Simulation summary

Calculations on P42/nmc-phase HfO2 whose cation sites are 12.5% Fe and whose O sites are 3.12% vacant, the vacancies compensating the dopant (fully relaxed Hf28Fe4O62 supercell, one special quasi-random structure) with r2SCAN meta-GGA (remark: the same calculation in r2SCAN+rVV10 missed its lab check; the tetragonal cell is distorted, and is tetragonal only on average) yield a ΔE vs. Pca2_1 of -12.5 meV per formula unit.

Calculations on tetragonal (P42/nmc) HfO2 with Gd on 12.5% of the cation sites, Ti on 6.25% of the cation sites and compensating vacancies on 3.12% of the O sites (stress-free, one quasi-random Hf26Gd4Ti2O62 cell) with r2SCAN meta-GGA (remark: the same calculation in r2SCAN+rVV10 missed its lab check; the polar phase is strongly distorted; the tetragonal cell is distorted, and is tetragonal only on average; nearer to cubic than to tetragonal) yield a ΔE vs. Pca2_1 of -29.7 meV per formula unit.

With HSE06 on r2SCAN+rVV10 geometries, we obtain for monoclinic (P21/c) HfO2 with Al on 12.5% and Ce on 6.25% of cation sites and compensating vacancies on 3.12% of O sites (fully relaxed Hf26Al4Ce2O62 supercell, one special quasi-random structure) (remark: not checked against measurements) a ΔE vs. Pca2_1 of -68.4 meV per formula unit.

With DFT-LDA, we obtain for antipolar orthorhombic (Pbca) ZrO2 co-doped with 3.12 cat.% Y and 3.12 cat.% Nb (fully relaxed Zr30YNbO64 supercell, one special quasi-random structure) (remark: not checked against measurements) a ΔE vs. Pca2_1 of -13.7 meV per formula unit.